Nb5W4 (I4/mmm); MACE-MPA-0 (machine-learned potential); Voigt–Reuss–Hill shear modulus 71.65 GPa; Young's modulus (Voigt–Reuss–Hill average) 196.4 GPa; c<sub>11</sub> 431.5 GPa; c<sub>12</sub> 160.0 GPa; c<sub>13</sub> 165.1 GPa; c<sub>33</sub> 437.6 GPa
MnCu2Sn (I4/mmm); MACE-MPA-0 (machine-learned potential) (remark: not the ground state); Voigt–Reuss–Hill shear modulus 37.72 GPa; Young's modulus (Voigt–Reuss–Hill average) 100.0 GPa; ω<sub>max</sub>(Γ) of the simulation cell 202.5 cm^-1; Poisson's ratio (Voigt–Reuss–Hill average) 0.326; longitudinal sound velocity v<sub>l</sub> (polycrystalline) 4.199 km/s; S-wave velocity of the polycrystalline material 2.133 km/s
TlUF6 (R-3); DFT-HSE06 (remark: doubtful); Voigt–Reuss–Hill shear modulus 4.66 GPa; Young's modulus (Voigt–Reuss–Hill average) 11.82 GPa; c<sub>11</sub> 21.66 GPa; c<sub>12</sub> 9.58 GPa; c<sub>13</sub> 3.48 GPa; c<sub>33</sub> 9.51 GPa
Ir<sub>8</sub>Ge (I4/mmm, tetragonal); PET-OMat-S (machine-learned potential); Voigt–Reuss–Hill shear modulus 91.32 GPa; Young's modulus (Voigt–Reuss–Hill average) 247.9 GPa; c<sub>11</sub> 439.1 GPa; c<sub>12</sub> 222.2 GPa; c<sub>13</sub> 218.4 GPa; c<sub>33</sub> 414.6 GPa
KScBi<sub>2</sub>O<sub>6</sub> (R3, rhombohedral); SevenNet-0 (machine-learned potential); Voigt–Reuss–Hill shear modulus 36.69 GPa; Young's modulus (Voigt–Reuss–Hill average) 96.47 GPa; c<sub>11</sub> 153.3 GPa; c<sub>12</sub> 77.56 GPa; c<sub>13</sub> 57.14 GPa; c<sub>33</sub> 109.7 GPa
W2Ru5Co (Amm2); PET-OMat-S (machine-learned potential); Voigt–Reuss–Hill shear modulus 141.7 GPa; Young's modulus (Voigt–Reuss–Hill average) 364.6 GPa; Poisson's ratio (Voigt–Reuss–Hill average) 0.287; longitudinal sound velocity v<sub>l</sub> (polycrystalline) 5.830 km/s; S-wave velocity of the polycrystalline material 3.188 km/s; Debye temperature (elastic) 440.4 K
Cd<sub>2</sub>HgS<sub>2</sub>Te (Cm, monoclinic); DFT-PBEsol; Voigt–Reuss–Hill shear modulus 15.59 GPa; Young's modulus (Voigt–Reuss–Hill average) 42.60 GPa; Poisson's ratio (Voigt–Reuss–Hill average) 0.366; longitudinal sound velocity v<sub>l</sub> (polycrystalline) 3.471 km/s; S-wave velocity of the polycrystalline material 1.594 km/s; Debye temperature (elastic) 176.5 K
W<sub>3</sub>ReMn<sub>8</sub> (P3m1, trigonal); MACE-MPA-0 (machine-learned potential); Voigt–Reuss–Hill shear modulus 103.4 GPa; Young's modulus (Voigt–Reuss–Hill average) 272.5 GPa; c<sub>11</sub> 390.4 GPa; c<sub>12</sub> 177.8 GPa; c<sub>13</sub> 179.4 GPa; c<sub>33</sub> 387.7 GPa